Simulation summary

At the PET-MAD-S 1.6 (machine-learned potential) level, the (11-20) HfZrSbAs surface (P-3m1, No. 164) (9.7 Å film) shows a γ_surf of 1.5 J/m^2.
At the DFT (r2SCAN) level, Zr substituting for Ti (site 3 of 4) in WTi2C2Si (P3m1) (1 in 16) (remark: doubtful: the cells may differ in a second way, such as a distortion that only some of them made, so their differences needn't come from the stated change) shows a density of states within about 0.4 eV of the Fermi energy of 0.362 states/eV per atom.
At the DFT (PBEsol) level, a neutral Sc-on-Y antisite (Sc_Y) (site 3 of 3) in Y3Sc2GaN6 (Cm, No. 8) (36-atom cell, from the pure elements) shows a formation enthalpy of -0.4 eV.
According to DFT (r2SCAN), a neutral O vacancy (next to 2 Sb) in Ba3YSb2O9 (P-3m1) (30-atom cell) has a density of states within about 0.4 eV of the Fermi energy of 0.067 states/eV per atom.
According to r2SCAN+D3(BJ), a neutral Si vacancy in Y2Rh3Si (R-3m) (24-atom cell, from the pure elements) has a formation enthalpy of 3.8 eV.
According to DFT (r2SCAN), Mn at the Sc position (Mn_Sc) in NiAs-type ScTe (1 in 18) (remark: doubtful: it includes the strain energy of another functional's geometry) has a substitutional energy of 1.5 eV.
According to DFT (LDA), a neutral Zn-on-Mg antisite (Zn_Mg) (next to 1 Ir, 3 Mg and 12 Zn) in Mg3IrZn8 (P3m1, No. 156) (36-atom cell) has a density of states within about 0.4 eV of the Fermi energy of 0.264 states/eV per atom.
At the DFT (PBEsol) level, Rh substituting for Mo in scheelite-type SrMoO4 (I41/a) (25% Rh) shows a net spin magnetisation per cell of 1 μB and a largest atomic spin magnetic moment of 0.359 μB.
At the DFT (r2SCAN) level, the (11-20) PbAl2ZrO6 surface (P-3m1, No. 164) (3.4 Å film) shows an electron affinity of 2.3 eV.
According to DFT (PBEsol), the (11-20) NbAuAl surface (P-6m2, No. 187) (10.9 Å film) (remark: doubtful: the smearing may have much effect on the result) has a workfunction of 4.7 eV.
At the r2SCAN+D3(BJ) level, InAl3P3Sb (R3m) (remark: doubtful: it includes the strain energy of another functional's geometry) shows an enthalpy of formation of -0.4 eV/atom.
According to DFT (LDA), the (110) ZrAgAl surface (Cmcm, No. 63) (9.1 Å film) has a workfunction of 3.2 eV.
According to hybrid DFT (HSE06), a neutral Pd vacancy (site 1 of 5) in ZrTiPd14 (P4/mmm) (32-atom cell, from the pure elements) (remark: doubtful: it includes the strain energy of another functional's geometry) has a formation enthalpy of 1.5 eV.
At the HLE17 level, Zn at the Ge position (Zn_Ge) in post-perovskite MgGeO3 (Cmcm, No. 63) (1 in 6) shows a net spin magnetisation per cell of 2.004 μB and a largest atomic spin magnetic moment of 0.350 μB.
At the PBEsol+D3(BJ) level, the (100) surface of SrIn2I4 (C2/m) (18.2 Å film) shows an ionization potential (IP) of 5.7 eV.
At the DFT (r2SCAN) level, the (100) CaPtCuGa2 surface (I-4m2, No. 119) (8.2 Å film) shows a γ_surf of 1.0 J/m^2.